First-principles data

DFT-r2SCAN gives RaAg2Cl6 (space group Immm) a lowest optical phonon frequency at Γ (imaginary shown as negative) of 40.04 cm^-1. DFT-r2SCAN gives pyrite-type PtN2 (-0.75% uniaxial strain along [001]) a lowest optical phonon frequency at Γ (imaginary shown as negative) of 180.7 cm^-1, an average high-frequency dielectric constant of 17.48 and a long-wavelength index of refraction (isotropic average) of 4.181. DFT-PBEsol gives Ag2GeSiTe4 (space group Fmm2) a lowest optical phonon frequency at Γ (imaginary shown as negative) of 31.28 cm^-1. PET-OMAD-S+D3(BJ) (machine-learned potential) gives H5NBr2 (space group Imm2) a lowest optical phonon frequency at Γ (imaginary shown as negative) of 53.25 cm^-1.